Computed values

formula; symmetry; method; remark; energy of mixing from ScSeO3F and ScSeO3Cl in the P-1 structure [meV/atom]
ClFO6Sc2Se2; Pm; SevenNet-l3i5 (machine-learned potential); doubtful: the cell and its end members may not have kept one structure; 40.37